Computed values

Q: What does r2SCAN give for YZn<sub>4</sub>Al<sub>4</sub>P<sub>8</sub> (P3m1)?
A: The E<sub>form</sub> is -0.67 eV per atom.

Q: What does r²SCAN+rVV10 give for ThOTe (P4/nmm)?
A: The crystallographic density D<sub>x</sub> is 9.58 g/cc, the ΔE vs. competing phases is -97 meV per atom and the cohesive energy E<sub>c</sub> is 6.86 eV per atom.
In experiments on it, the density is 9.72 g/cm³ (PbFCl type, X-ray density, X-ray diffraction).

Q: What does r²SCAN, of the electrons alone, at long wavelengths give for YPaPoO<sub>6</sub> (Cmcm)?
A: The optical index n is 2.410 and the Δn is 0.047.

Q: What does r²SCAN+rVV10 give for Pb<sub>2</sub>MoO<sub>5</sub> (C2/m) (remark: without LO-TO splitting)?
A: The maximum zone-center phonon frequency (no LO-TO splitting) is 912 cm⁻¹.